Simulation summary

Task: estimate the PBEsol result for Cd2HgBe2Te5 (R3m).
Answer: formation energy per atom -0.23 eV per atom

Q: What does HSE06 give for Au₄BaPt (Cmmm, no. 65)?
A: The formation energy per atom is -0.51 eV per atom.

Task: estimate the HSE06 result for Mg₃O₈SiZn₃ (C2/m, no. 12).
Answer: formation energy per atom -2.30 eV per atom

Task: estimate the PBEsol result for AlOPS₃ (P1, no. 1).
Answer: formation energy per atom -1.05 eV per atom

Q: What does PET-MAD-S 1.6 (machine-learned potential) give for Cs₂F₆FrSc (I4/m, no. 87)?
A: The formation energy per atom is -3.53 eV per atom.

Q: What does HSE06 give for BaMgN₂Rh₂ (P4/mmm, no. 123)?
A: The formation energy per atom is -0.13 eV per atom.

Q: What does BEEF-vdW give for K₃ORb₃Te₂ (Fmm2, no. 42)?
A: The formation energy per atom is -1.05 eV per atom.

Q: What does SOGGA11 give for In₃Mo₂Sb (Fmm2, no. 42)?
A: The formation energy per atom is 0.11 eV per atom.

Q: What does SCAN give for Ba2Ca2Sb2O (I4/mmm)?
A: The formation energy per atom is -1.85 eV per atom.

Task: estimate the PBEsol result for Cu₃Fe₂InS₆ (C2, no. 5) (remark: not the ground state).
Answer: formation energy per atom -0.36 eV per atom

Task: estimate the PBEsol result for CrB-type zirconium monosilicide.
Answer: formation energy per atom -1.03 eV per atom
In the lab, ZrSi (phase not stated) shows a formation enthalpy of -154.9 kJ/mol.

Q: What does PBEsol give for AsGa₈P₇ (P3m1, no. 156)?
A: The formation energy per atom is -0.39 eV per atom.